At the HSE06 ΔSCF on r2SCAN+rVV10 geometries level, a surface C atom (bonded to 3 H, and to F of the adsorbate; 0.9 Å below the adsorbate-free surface's top heavy atom) beside reacted F2 (split into F (on Si) and CH3F (with CH3 from the slab, with no bond to the surface)) on SiO$_{2}$(101) (α-cristobalite, OSiMe3: 2.4 nm⁻², OH: 2.4 nm⁻²) (at a coverage of 0.61/nm²) (remark: its lab check passed, but had no case like this; one of several forms of this termination; other products may be lower) shows a core-level C 1s binding energy (from the vacuum level of the adsorbate-free surface, calibrated to one measured line) of 292.14 eV. According to RPBE ΔSCF on r2SCAN+rVV10 geometries, a C atom (bonded to 3 H and Si; one of 3 alike) of gaseous trimethylsilane (SiHMe3) (molecule in vacuo) has a core-level C 1s binding energy (from the vacuum level, calibrated to one measured line) of 289.91 eV and a core-level C 1s binding-energy shift (relative to C bonded to 4 H in gaseous CH4) of -0.93 eV.